Computed values

* Pd$_2$B (Pnnm), Li substitutional on Pd, substitution level 1/16: r2SCAN+SOC D(E) averaged from about 0.4 eV below to about 0.4 eV above E$_F$ 0.251 states/eV per atom
* (010) Bi$_2$SSe$_2$ surface (Pnma), film 6.1 angstroms in thickness: r2SCAN+D3(BJ)-ATM (remark: doubtful: it includes the strain energy of another functional's geometry) surface formation energy 0.49 J/m^2
* Hf2TaS4Se2 (P-3m1), Sb substituting for S (site 2 of 2), 1 in 16: PET-OMat-S (machine-learned potential) (remark: doubtful: it includes the strain energy of another functional's geometry) substitution energy E$_{sub}$ 3.05 eV
* Li$_2$TlCl$_3$ (Immm): vdW-DF-C09 hole effective mass (harmonic mean over directions) 0.785 m_e, Hill shear modulus 14.48 GPa, isotropic Young's modulus in the Voigt–Reuss–Hill (VRH) scheme 37.23 GPa, Poisson's ratio (Voigt–Reuss–Hill average) 0.286, polycrystalline longitudinal sound velocity 3.455 km s⁻¹
* CdZn$_3$S$_3$Te (Cm), Bi substitutional on S (site 3 of 3), substitution level 1/12: r²SCAN substitution energy E$_{sub}$ 2.83 eV
* SiSSe (P2$_1$/c): HSE06+BSE binding energy of the first direct exciton 0.670 eV, n$_{BSE}$(589 nm) 2.392
* In$_4$Se$_3$S (Imm2): r2SCAN+D3(BJ) calculated max. energy gap near E$_F$ 0.916 eV, calculated HOMO-LUMO gap 0.916 eV
* IrCo6Ni5 (Immm), (001) surface, 5.2 Å film: GGA-PBEsol surface formation energy 2.89 J/m^2
* Ba2N2F (C2/c), (010) surface, 6.2 Å film: HSEsol (remark: doubtful: this k-mesh is coarse for a metal) workfunction 1.52 eV
* linzhiite (FeSi$_2$), Ir substitutional on Si, substitution level 1/16: r²SCAN lattice parameter a 2.675 angstrom, c-axis lattice parameter 5.193 angstrom, mean distance between the dopant and its 5 nearest neighbours 2.492 angstrom, ΔV/V (per-atom volumes) 1.365 %
* RbTlS (R3m), Ba substituting for Rb, 1 in 12: r²SCAN net magnetic moment of the simulation cell (spin only) 1 μ_B, largest local magnetic moment (spin contribution) 0.072 μ_B
* (11$\bar{2}$0) Hg$_2$ZnTe$_3$ surface (P3m1), film 6.7 angstroms in thickness: GGA-PBEsol VBM depth below vacuum 5.02 eV